crystal	space group	system	functional	result
NaLaTi2O6	R3	-	r2SCAN meta-GGA	energy of the self-trapped hole level above the valence band maximum 1.15 eV; self-trapping energy E_ST of a hole 0.341 eV
Na2SrI4	Cmmm	(110) surface	r2SCAN+rVV10	VBM depth below vacuum 5.66 eV
KCu2NbS4	Ama2, #40	-	r2SCAN meta-GGA	bulk modulus B_0 23 GPa
Ni7PtSi8	P-1	(02-1) surface, no spin	r2SCAN+rVV10	work function φ 5.07 eV
parkerite-type Rh3Bi2S2	-	-	r2SCAN meta-GGA	theoretical density 9.34 g/cm3; energy relative to the most stable decomposition products 10 meV atom⁻¹; cohesive energy (E_coh) 4.23 eV/atom; density of states at the Fermi level 0.30 per eV per atom
U3Ni4Si4	Immm	interstitial H	r2SCAN meta-GGA	H binding energy (one added atom) 0.68 eV; V(host + one H atom) − V(host) 0.9 Å3; total magnetic moment of the cell with one extra H atom relative to the pristine cell -0.08 μB
Gd5Bi3	P63/mcm, #193	-	r2SCAN+rVV10	mean atomic volume 29.7 A^3/atom
InGa2N3	Cmc21, #36	neutral V_N center, N-rich	r2SCAN meta-GGA	defect formation enthalpy ΔH_f 2.32 eV
Cs3As2Cl9	Pnma, #62	-	HSE06 hybrid DFT	computed direct band gap 3.32 eV
TbIrGa3	Pnma	-	r2SCAN meta-GGA	bulk modulus B_0 108 GPa
Li2Ba2HfS5	C2/m, #12	-	r2SCAN meta-GGA	shear elastic modulus 28 GPa; elastic modulus 69 GPa
Ta24W7Bi	Fmmm	-	r2SCAN meta-GGA	shear elastic modulus 67 GPa; elastic modulus 183 GPa
La3PbSn6	Cmmm, #65	ion: H, by: interstitial, directions: 1	r2SCAN (on a learned potential's structures, which DFT didn't relax again where its forces were small, with any size correction from that potential's own relaxations)	interstitial H migration barrier along the lowest-energy path 0.33 eV
DyNi4Al	Cmmm, #65	species: O2	r2SCAN meta-GGA	energy liberated on incorporation of O2 11.37 eV per molecule; first-step gravimetric O2 capacity 4.5 %
Hf2Ge	I4/mcm	-	RPBE	RPBE ΔE_ads(*H) -1.04 eV
Tl3GeF7	P4/mbm, #127	-	r2SCAN meta-GGA	theoretical density 7.21 g/cm3; energy relative to the most stable decomposition products 17 meV atom⁻¹; cohesive energy (E_coh) 3.82 eV/atom